First-principles data

Crystal  System  Method  Remark  Result
H-passivated Si(111) with a single H on every outermost Si atom  reaction Si-H* + ZrCl4 → Si-ZrCl3* + HCl (ligand exchange on a hydrogen-ended surface), 1.15 nm² cell  r2SCAN+rVV10  its k-points omit Γ, so the gap may be too wide  E_LUMO of the reacted slab vs. vacuum (any gas-phase product removed) -3.78 eV
α-cristobalite SiO2(101) at a single-silanol coverage of 4.9 groups/nm²  etch step (*O)2(*S)SiF + HF(g) + HF(g) → (*O)2SiF2 + *SH + HF(g) (HF breaking the Si-S back bond, with a second HF as the proton's relay; S in place of one of the site's O neighbours), 1.63 nm² cell  HSE06-D3(BJ)//r2SCAN+rVV10  -  E_LUMO − E_vac of the slab (after the step, any gaseous product desorbed) -1.35 eV
Ge(111) with a monolayer of H (one on each outermost Ge atom)  etch step (*Ge)3GeH + HF(g) + HF(g) → (*Ge)3GeF + HF(g) + H2(g) (HF replacing H, with a second HF as the proton's relay), 1.25 nm² cell  HSE06-D3(BJ)//r2SCAN+rVV10  its k-points omit Γ, so the gap may be too wide  E_LUMO − E_vac of the slab (after the step, any gaseous product desorbed) -3.36 eV
β-Si3N4(0001) with 6.0 × 10¹⁴ NH2/cm² and 6.0 × 10¹⁴ NH/cm²  etch step (*N)2(*NH)SiH + HF(g) + H2O(g) → (*N)2(*NH)SiF + H2(g) + H2O(g) (HF replacing H, with H2O as the proton's relay), 1.50 nm² cell  HSE06-D3(BJ)//r2SCAN+rVV10  -  E_LUMO − E_vac of the slab (after the step, any gaseous product desorbed) -0.74 eV